{"formula": "KPZn(11-20)", "sg": "P-6m2, No. 187", "case": "6.0-Å-thick slab", "xc": "DFT-HSE06", "avg. NN distance r_NN [Å]": 2.555, "film thickness measured between the outermost atomic centers [Å]": 4.883, "minimum interatomic distance [Å]": 2.204}
{"formula": "Se (selenium)", "sg": "Pm-3m, No. 221", "case": "(111) surface plane, 6.4-Å-thick slab", "xc": "DFT-r2SCAN", "avg. NN distance r_NN [Å]": 2.655, "film thickness measured between the outermost atomic centers [Å]": 4.146, "minimum interatomic distance [Å]": 2.655}
{"formula": "As4CaMg5(11-20)", "sg": "P-3m1, No. 164", "case": "6.4-Å-thick slab", "xc": "DFT-HSE06", "avg. NN distance r_NN [Å]": 2.659, "film thickness measured between the outermost atomic centers [Å]": 4.628, "minimum interatomic distance [Å]": 2.575}
{"formula": "C2MoW(100)", "sg": "Imm2, No. 44", "case": "7.2-Å-thick slab", "xc": "DFT-r2SCAN", "avg. NN distance r_NN [Å]": 2.114, "film thickness measured between the outermost atomic centers [Å]": 5.637, "minimum interatomic distance [Å]": 2.032}
{"formula": "Pd2Te3", "sg": "R-3m", "case": "(10-11) surface, 14.3 Å film", "xc": "DFT-r2SCAN", "avg. NN distance r_NN [Å]": 2.635, "film thickness measured between the outermost atomic centers [Å]": 13.37, "minimum interatomic distance [Å]": 2.593}
{"formula": "Au2SnBi", "sg": "P-6m2", "case": "(11-20) surface, 4.5 Å film", "xc": "DFT-r2SCAN", "avg. NN distance r_NN [Å]": 2.729, "film thickness measured between the outermost atomic centers [Å]": 2.897, "minimum interatomic distance [Å]": 2.700}
{"formula": "Ga5P3Sb2(100)", "sg": "Imm2, No. 44", "case": "8.1-Å-thick slab", "xc": "DFT-HSE06", "avg. NN distance r_NN [Å]": 2.403, "film thickness measured between the outermost atomic centers [Å]": 7.054, "minimum interatomic distance [Å]": 2.334}
{"formula": "Ti3V2C5", "case": "(010) film, about 8 Å thick, with Cr for the outermost Ti", "xc": "DFT-PBEsol", "avg. NN distance r_NN [Å]": 1.959, "thickness excluding van der Waals radii [Å]": 6.310, "distance from a substituted site to the nearest host atom in the film [Å]": 1.849}
{"formula": "AlGeSc(100)", "sg": "Cmcm, No. 63", "case": "7.9-Å-thick slab", "xc": "DFT-r2SCAN", "avg. NN distance r_NN [Å]": 2.679, "film thickness measured between the outermost atomic centers [Å]": 6.035, "minimum interatomic distance [Å]": 2.638}
{"formula": "KNa2Sb", "case": "slab model of the (110) surface, ~8 Å thick, outermost Na replaced by Li", "xc": "DFT-PBEsol", "avg. NN distance r_NN [Å]": 3.087, "thickness excluding van der Waals radii [Å]": 5.747, "distance from a substituted site to the nearest host atom in the film [Å]": 3.011}
{"formula": "YbNi2B2C (ytterbium nickel borocarbide)", "sg": "I4/mmm, No. 139", "case": "(100) surface plane, 3.5-Å-thick slab", "xc": "DFT-r2SCAN", "avg. NN distance r_NN [Å]": 1.783, "film thickness measured between the outermost atomic centers [Å]": 1.651, "minimum interatomic distance [Å]": 1.453}
{"formula": "MnNi5(10-10)", "sg": "P-62m, No. 189", "case": "14.8-Å-thick slab", "xc": "DFT-r2SCAN", "avg. NN distance r_NN [Å]": 2.445, "film thickness measured between the outermost atomic centers [Å]": 13.68, "minimum interatomic distance [Å]": 2.402}
{"formula": "RuB", "sg": "P-6m2", "case": "(11-20) surface, 5.7 Å film", "xc": "DFT-r2SCAN", "avg. NN distance r_NN [Å]": 2.071, "film thickness measured between the outermost atomic centers [Å]": 4.252, "minimum interatomic distance [Å]": 2.028}
{"formula": "CoNb2Si2(010)", "sg": "C2/m, No. 12", "case": "3.7-Å-thick slab", "xc": "DFT-r2SCAN", "avg. NN distance r_NN [Å]": 2.395, "film thickness measured between the outermost atomic centers [Å]": 2.539, "minimum interatomic distance [Å]": 2.283}
{"formula": "Ir2Pt", "sg": "I4/mmm", "case": "(100) surface, 6.8 Å film", "xc": "DFT-r2SCAN", "avg. NN distance r_NN [Å]": 2.607, "film thickness measured between the outermost atomic centers [Å]": 5.298, "minimum interatomic distance [Å]": 2.580}
{"formula": "Pt2Si3(10-10)", "sg": "P63/mmc, No. 194", "case": "10.1-Å-thick slab", "xc": "DFT-r2SCAN", "avg. NN distance r_NN [Å]": 2.401, "film thickness measured between the outermost atomic centers [Å]": 8.894, "minimum interatomic distance [Å]": 2.276}
{"formula": "Al3Nb2Rh(10-10)", "sg": "P63/mmc, No. 194", "case": "9.0-Å-thick slab", "xc": "DFT-r2SCAN", "avg. NN distance r_NN [Å]": 2.599, "film thickness measured between the outermost atomic centers [Å]": 7.627, "minimum interatomic distance [Å]": 2.457}
{"formula": "Fe4Sn6Y(001)", "sg": "I-42m, No. 121", "case": "4.7-Å-thick slab", "xc": "DFT-r2SCAN", "avg. NN distance r_NN [Å]": 2.693, "film thickness measured between the outermost atomic centers [Å]": 3.771, "minimum interatomic distance [Å]": 2.360}
{"formula": "SrTiO3", "sg": "R-3", "case": "(10-11) surface, 4.4 Å film", "xc": "DFT-HSE06", "avg. NN distance r_NN [Å]": 1.927, "film thickness measured between the outermost atomic centers [Å]": 4.082, "minimum interatomic distance [Å]": 1.733}
{"formula": "CGeV2 MAX phase(11-20)", "case": "7.4-Å-thick slab", "xc": "DFT-r2SCAN", "avg. NN distance r_NN [Å]": 2.114, "film thickness measured between the outermost atomic centers [Å]": 6.264, "minimum interatomic distance [Å]": 1.932}
{"formula": "HgO2Rb2(110)", "sg": "I4/mmm, No. 139", "case": "5.8-Å-thick slab", "xc": "DFT-HSE06", "avg. NN distance r_NN [Å]": 2.275, "film thickness measured between the outermost atomic centers [Å]": 2.963, "minimum interatomic distance [Å]": 1.961}
{"formula": "Al3CoTa2(10-10)", "sg": "P63/mmc, No. 194", "case": "13.2-Å-thick slab", "xc": "DFT-PBEsol", "avg. NN distance r_NN [Å]": 2.553, "film thickness measured between the outermost atomic centers [Å]": 11.92, "minimum interatomic distance [Å]": 2.414}
{"formula": "Al4Pt2RhRu(110)", "sg": "P4mm, No. 99", "case": "10.9-Å-thick slab", "xc": "DFT-r2SCAN", "avg. NN distance r_NN [Å]": 2.527, "film thickness measured between the outermost atomic centers [Å]": 8.922, "minimum interatomic distance [Å]": 2.417}
{"formula": "Ba3Bi4Sc2(010)", "sg": "C2/m, No. 12", "case": "7.4-Å-thick slab", "xc": "DFT-PBEsol", "avg. NN distance r_NN [Å]": 3.016, "film thickness measured between the outermost atomic centers [Å]": 5.190, "minimum interatomic distance [Å]": 2.752}
{"formula": "SrCuMnTe3", "sg": "P21/m", "case": "(010) surface, 6.2 Å film", "xc": "DFT-r2SCAN", "avg. NN distance r_NN [Å]": 2.723, "film thickness measured between the outermost atomic centers [Å]": 5.110, "minimum interatomic distance [Å]": 2.527}
{"formula": "Br2Cl4Cs2Hf(010)", "sg": "C2/m, No. 12", "case": "14.7-Å-thick slab", "xc": "DFT-HSE06", "avg. NN distance r_NN [Å]": 2.730, "film thickness measured between the outermost atomic centers [Å]": 14.62, "minimum interatomic distance [Å]": 2.387}
{"formula": "PbSr2(001)", "sg": "Pnma, No. 62", "case": "10.1-Å-thick slab", "xc": "DFT-PBEsol", "avg. NN distance r_NN [Å]": 3.335, "film thickness measured between the outermost atomic centers [Å]": 8.401, "minimum interatomic distance [Å]": 3.305}
{"formula": "Cu2GaY2(110)", "sg": "Cmmm, No. 65", "case": "7.7-Å-thick slab", "xc": "DFT-r2SCAN", "avg. NN distance r_NN [Å]": 2.641, "film thickness measured between the outermost atomic centers [Å]": 6.343, "minimum interatomic distance [Å]": 2.455}
{"formula": "zircon-type holmium orthovanadate(110)", "case": "5.0-Å-thick slab", "xc": "DFT-PBEsol", "avg. NN distance r_NN [Å]": 1.793, "film thickness measured between the outermost atomic centers [Å]": 4.474, "minimum interatomic distance [Å]": 1.684}
{"formula": "SrCa2Ir", "sg": "Cmcm", "case": "(001) surface, 9.2 Å film", "xc": "DFT-r2SCAN", "avg. NN distance r_NN [Å]": 2.964, "film thickness measured between the outermost atomic centers [Å]": 8.065, "minimum interatomic distance [Å]": 2.892}
{"formula": "Sc3NO3", "sg": "P21/m", "case": "(010) surface, 4.7 Å film", "xc": "DFT-HSE06", "avg. NN distance r_NN [Å]": 2.001, "film thickness measured between the outermost atomic centers [Å]": 5.261, "minimum interatomic distance [Å]": 1.906}
{"formula": "GaNi2Ta(110)", "sg": "Fm-3m, No. 225", "case": "10.4-Å-thick slab", "xc": "DFT-r2SCAN", "avg. NN distance r_NN [Å]": 2.495, "film thickness measured between the outermost atomic centers [Å]": 8.420, "minimum interatomic distance [Å]": 2.467}